Simulation summary

With DFT-HSE06, we obtain for AgTaS3 (Cmcm) (remark: doubtful) a theoretical band gap of 0.4 eV.
With TASK, we obtain for A15 PtNb3 a theoretical band gap of 0.0 eV. Experimentally, it has a band gap of 0 eV (A15, a metal, no gap).